Calculated properties

4M-yttrium fluoroselenide, substitutional N impurity at the Se site, 2e Wyckoff site, (x, y, z) = (0.59, 0.25, 0.77) by r2SCAN with HSE06 band edges → free-to-bound emission linewidth at room temperature (electron capture in charge state 0) 0.46 eV
rhombohedral lanthanum aluminate, C interstitial migration, q=+4 by r2SCAN → (0 0 1) in-plane migration barrier 1.92 eV, activation barrier for 3D migration (upper bound) 2.02 eV
beta-gallium oxide (#12), substitutional Mg impurity at the Ga site by PBE0 → (+1/0) defect level above the top of the valence band 0.77 eV, (0/-1) defect level above the top of the valence band 1.18 eV; vs experimental value: Ga2O3 (β, C2/m): defect level above the valence band = 1.05 eV (for Mg, acceptor, peak specific to Mg doping, approximate, PICTS)
AgCuIn<sub>2</sub>S<sub>4</sub> (#121), interstitial H, at the chemical potential limit most favorable to the defect by r2SCAN with HSE06 band edges → formation energy for E<sub>F</sub> in the middle of the band gap 1.20 eV
(101)-oriented CaLaRh<sub>2</sub>N<sub>2</sub> surface (#115), La-terminated, with RhN<sub>2</sub> beneath by r2SCAN → work function Φ 2.08 eV
rutile germanium dioxide, Ag interstitial migration, q=+2, unpaired electrons: 1 by CCSD(T) embedded in RPA+ (remark: this method missed its lab check) → migration energy along the [0 0 1] direction 0.33 eV
Th8Co3IrSe4 (R-3m), neutral Se vacancy, site 9e at 0.5 0 0, Se-rich by r2SCAN+rVV10 → E<sub>f</sub> 4.52 eV
(010)-oriented TaNb<sub>5</sub> surface (#65), terminated by 2 Nb, with TaNb beneath by r2SCAN → surface formation energy 2.42 J m-2
CsCd4As3 (P4/mmm), (102) surface, ending in Cd over Cd and As by r2SCAN+rVV10 → Cd surface-atom displacement along the outward normal, referenced to the slab center -0.64 Å
BaLa<sub>2</sub>ZnO<sub>5</sub> (#140), substitutional Al impurity at the Zn site, at the chemical potential limit most favorable to the defect by r2SCAN with HSE06 band edges (remark: further charges may be stable) → defect formation energy of the +1 charge state for E<sub>F</sub> at the valence band edge -2.55 eV
Cu<sub>2</sub>SiSe<sub>3</sub> (#9), substitutional Ni impurity at the Cu site, under growth conditions most conducive to the defect, on the 4a site at (0.01, 0.25, 0.5) by r2SCAN with HSE06 band edges → formation energy for E<sub>F</sub> in the middle of the band gap 1.03 eV
pyrochlore thulium titanate, O self-interstitial by r2SCAN with HSE06 band edges (remark: further charges may be stable; 4f levels left out) → (0/-2) defect level above the top of the valence band 1.05 eV, (0/-2) defect level below the bottom of the conduction band 3.36 eV
(001)-oriented Cs<sub>2</sub>SrV<sub>4</sub>O<sub>12</sub> surface (#123), terminated by half a layer of Cs<sub>2</sub>Sr, with 4 O beneath by r2SCAN → position of filled surface states above the valence band edge 0.56 eV, scalar surface stress ½ Tr f (positive if tensile) -1.2 N/m
(11-3)-oriented double perovskite La<sub>2</sub>ZnRhO<sub>6</sub> surface, O-terminated, with 3 O beneath by r2SCAN → surface formation energy 1.25 J m-2
(110)-oriented MgZnTe<sub>2</sub> surface (#122), Te-terminated, with MgZn beneath, from the bulk band edges by HSE06 → electron affinity χ 3.20 eV
platinum (#225), dilute solid solution of copper by r2SCAN (remark: it replaces Pt) → solution energy referenced to the solute's elemental chemical potential -0.55 eV, solution energy E<sub>sol</sub> at solute saturation 0.11 eV, change in volume on solute incorporation -3.2 Å³ per solute atom, E<sub>bind</sub> of the solute with its most strongly bound neighboring vacancy -0.15 eV